Within HISS, Pd on Si's site in 4H-SiC (P63mc) (on the hexagonal site of Si, net spin 3 μB at charge -1 and 2 μB at charge -2) (remark: from an extrapolated curve; such barriers missed their lab check, and real ones can be far lower) is found to have a classical electron capture barrier at charge -1 from the configuration coordinate diagram of 0.25 eV. Interstitial H next to interstitial O in beta-Si3N4 (P63/m) (net spin 1 μB at charge -2 and 0 μB at charge -3, in a metastable form at charge -2) was studied in HSE06 (remark: one charge is never the lowest (negative U); the pair isn't bound at some charges; such barriers missed their lab check, and real ones can be far lower), where its classical electron capture barrier at charge -2 from the configuration coordinate diagram equals 0.31 eV, its electron capture barrier from Marcus theory (initial charge state -2) equals 0.42 eV and its non-radiative hole-capture barrier by Marcus theory, starting from charge state -3 equals 0.23 eV. Within HISS, the point defect Hg_{Hf} in monoclinic hafnia (P2₁/c) (net spin 0 μB at charge +2 and 1 μB at charge +1) (remark: the host also self-traps holes; such barriers missed their lab check, and real ones can be far lower) is found to have a classical thermal barrier for hole capture from the 1D configuration-coordinate model, starting charge state +1 of 0.00 eV and a non-radiative hole-capture barrier by Marcus theory, starting from charge state +1 of 0.00 eV. Within DD-r2SCAN, the point defect Os_{Ga} in wurtzite gallium(III) nitride (net spin 1 μB at charge +2 and 0 μB at charge +1) (remark: such barriers missed their lab check, and real ones can be far lower) is found to have a classical electron capture barrier at charge +2 from the configuration coordinate diagram of 1.81 eV, an electron capture barrier from Marcus theory (initial charge state +2) of 1.76 eV and a non-radiative hole-capture barrier by Marcus theory, starting from charge state +1 of 0.25 eV. Within r2SCAN, the point defect Co_{Si} in diamond cubic silicon (net spin 2 μB at charge -1 and 3 μB at charge -2) (remark: one charge would lose its carrier to a band; such barriers missed their lab check, and real ones can be far lower) is found to have a classical electron capture barrier at charge -1 from the configuration coordinate diagram of 0.09 eV, an electron capture barrier from Marcus theory (initial charge state -1) of 0.09 eV and a non-radiative hole-capture barrier by Marcus theory, starting from charge state -2 of 1.42 eV. Zn on Ga's site in InGaZnO4 (P2/m) (with its cations ordered, net spin 1 μB at charge 0 and 0 μB at charge -1) was studied in HISS (remark: such barriers missed their lab check, and real ones can be far lower), where its classical electron capture barrier at charge 0 from the configuration coordinate diagram equals 0.46 eV, its electron capture barrier from Marcus theory (initial charge state 0) equals 0.62 eV and its non-radiative hole-capture barrier by Marcus theory, starting from charge state -1 equals 0.00 eV. C on O's site in β-Ga2O3 (C2/m) (on the O site with 3 Ga neighbours at a mean 1.91 Å, net spin 1 μB at charge +3 and 0 μB at charge +2, in a metastable form at charge +2) was studied in HISS (remark: it has rearranged away from the named sites; one charge is never the lowest (negative U); such barriers missed their lab check, and real ones can be far lower), where its classical electron capture barrier at charge +3 from the configuration coordinate diagram equals 0.01 eV and its electron capture barrier from Marcus theory (initial charge state +3) equals 0.02 eV. Within HSE06, interstitial C in wurtzite AlN (P63mc) (net spin 1 μB at charge -1 and 0 μB at charge -2, in a metastable form at charge -2) (remark: such barriers missed their lab check, and real ones can be far lower) is found to have a classical electron capture barrier at charge -1 from the configuration coordinate diagram of 0.00 eV and an electron capture barrier from Marcus theory (initial charge state -1) of 0.00 eV. The point defect Nb_{Ge} in diamond-cubic germanium (Fd3̄m) (net spin 1 μB at charge 0 and 2 μB at charge -1) was studied in HSE06 (remark: such barriers missed their lab check, and real ones can be far lower), where its classical thermal barrier for hole capture from the 1D configuration-coordinate model, starting charge state -1 equals 0.12 eV and its non-radiative hole-capture barrier by Marcus theory, starting from charge state -1 equals 0.11 eV. A vacancy of Si in alpha-quartz SiO2 (P3221) (net spin 0 μB at charge 0 and 1 μB at charge -1, in a metastable form at charge -1) was studied in HISS (remark: a lower electronic state was found; one charge is never the lowest (negative U); one vibration describes it poorly; such barriers missed their lab check, and real ones can be far lower), where its classical thermal barrier for hole capture from the 1D configuration-coordinate model, starting charge state -1 equals 0.23 eV. The point defect Te_{O} in monoclinic zirconium dioxide (on the O site with 4 Zr neighbours at a mean 2.21 Å, net spin 1 μB at charge +3 and 0 μB at charge +2, in a metastable form at charge +2) was studied in DD-r2SCAN (remark: it has rearranged away from the named sites; one charge is never the lowest (negative U); such barriers missed their lab check, and real ones can be far lower), where its classical electron capture barrier at charge +3 from the configuration coordinate diagram equals 0.78 eV and its electron capture barrier from Marcus theory (initial charge state +3) equals 0.74 eV. Within HISS, the point defect Mn_{La} in hexagonal lanthana (net spin 2 μB at charge +2 and 3 μB at charge +1) (remark: one charge is never the lowest (negative U); the carrier changes its orbital on the way; the host also self-traps holes; from an extrapolated curve; such barriers missed their lab check, and real ones can be far lower) is found to have a classical thermal barrier for hole capture from the 1D configuration-coordinate model, starting charge state +1 of 0.00 eV.